1. CaAu2ZnGa2 [P-3m1]: DFT (r2SCAN) imaginary part of the interband dielectric function at 0.5 eV 29, imaginary part of the interband dielectric function at 0.75 eV 26, imaginary part of the interband dielectric function at 1 eV 25, imaginary part of the interband dielectric function at 1.25 eV 20, imaginary part of the interband dielectric function at 1.5 eV 16, imaginary part of the interband dielectric function at 2 eV 23
2. hexagonal EuAgAs [P6$_3$/mmc]: DFT (r2SCAN) imaginary part of the interband dielectric function at 3 eV 16, imaginary part of the interband dielectric function at 5 eV 7.6